compound & space group & system & theory & remark & defect formation enthalpy ΔH$_{f}$ [eV] \\
\hline
rock-salt AgBr & Fm-3m & neutral Br vacancy, 32-atom cell, Br-rich & optB88-vdW & doubtful: it includes the strain energy of another functional's geometry & 2.01 \\
Hf5Fe2Au & I4/mcm & neutral Fe vacancy, 32-atom cell, from the pure elements & AM05 & doubtful: it includes the strain energy of another functional's geometry & 1.98 \\
mercurous sulfate & P2/c & neutral S-site vacancy (VS), supercell size: 28 atoms, reference: pure elements & PBEsol+D3 & doubtful: it includes the strain energy of another functional's geometry & 8.29 \\
Br$_{2}$Cl$_{2}$Cs$_{2}$Pt & Pmm2 & neutral antisite Pt on the Br sublattice (PtBr), supercell size: 28 atoms, reference: pure elements & r²SCAN & - & 4.97 \\
C$_{2}$N$_{2}$Nb$_{3}$Ti & R3m & neutral N-site vacancy (VN) (next to 3 Nb and 3 Ti), supercell size: 32 atoms, reference: pure elements & r2SCAN+SOC & - & 2.15 \\
K2Li2HfSe4 & C2/m & neutral Se vacancy (3-fold site), 27-atom cell, from the pure elements & DFT-LDA & doubtful: it includes the strain energy of another functional's geometry & 3.94 \\
C$_{5}$TaTi$_{4}$ & I4/m & neutral C-site vacancy (VC) (next to 2 Ta and 4 Ti), supercell size: 30 atoms, reference: pure elements & PET-OMAD-S (machine-learned potential) & - & 1.08 \\
SSe$_{2}$Zn$_{3}$ & Cm & neutral antisite S on the Se sublattice (SSe) (site 3 of 4), supercell size: 36 atoms, reference: pure elements & HSE & - & -0.16 \\
In2GaAl2N5 & I-4m2 & neutral Al-on-Ga antisite, 50-atom cell, from the pure elements & HSE & doubtful: it includes the strain energy of another functional's geometry & -1.75 \\
Mg$_{4}$Sn$_{3}$ & Immm & neutral Sn-site vacancy (VSn) (next to 9 Mg and 3 Sn), 35-site supercell, μ_Mg at the Mg-rich limit & r²SCAN & - & 0.53 \\
TiTa5Nb2 & I4/mmm & neutral Ta-on-Nb antisite, 32-atom cell, from the pure elements & vdW-DF2 & doubtful: it includes the strain energy of another functional's geometry & 0.02 \\
NbW7 & R-3m & neutral W-on-Nb antisite, 32-atom cell, Nb-rich & r²SCAN & - & 0.29 \\
Ba$_{2}$MgO$_{6}$Se & Fm-3m & neutral Mg-site vacancy (VMg), supercell size: 40 atoms, reference: pure elements & WC & doubtful: it includes the strain energy of another functional's geometry & 6.81 \\
hafnium germanate & P2$_{1}$2$_{1}$2 & neutral Hf-site vacancy (VHf), supercell size: 24 atoms, reference: pure elements & GGA-PBEsol & - & 17.13 \\
SSb$_{2}$SeTe & P1 & neutral S-site vacancy (VS) (site 1 of 3), supercell size: 30 atoms, reference: pure elements & HSE06+D3(BJ) & doubtful: it includes the strain energy of another functional's geometry & 1.81 \\
SrCa3Sn4O12 & Pm & neutral O vacancy (site 8 of 8), 40-atom cell, from the pure elements & MACE-MPA-0 (machine-learned potential) & - & 4.41 \\